At the r2SCAN on r2SCAN+rVV10 geometries level, an unsupported 6-cation-layer Hf₀.₅Zr₀.₅O₂ (001) slab cleaved from the tetragonal P42/nmc phase (indexed on a 3.6 × 3.6 × 5.2 Å cell, Hf and Zr in alternate planes, with 1 × (3 O replaced by 2 N) on each face per 26 Å² cell) (remark: not checked against measurements) shows a bulk energy difference ΔE, parent phase minus monoclinic (P21/c) phase of 113.7 meV per cation.

At the PBEsol on r2SCAN+rVV10 geometries level, an antipolar o-HfO₂ (010) film (Pbca, freestanding, 2 cation layers thick) (bare slab, Miller indices for a 10.0 × 5.2 × 5.0 Å cell) (remark: not checked against measurements) shows a bulk energy difference ΔE, parent phase minus monoclinic (P21/c) phase of 42.3 meV per cation.

According to r2SCAN+rVV10, a free-standing (110) slab of cubic (Fm-3m) ZrO₂ with 12 cation layers (no adsorbates, symmetry imposed) (remark: not checked against measurements) has a bulk energy difference ΔE, parent phase minus monoclinic (P21/c) phase of 138.1 meV per cation.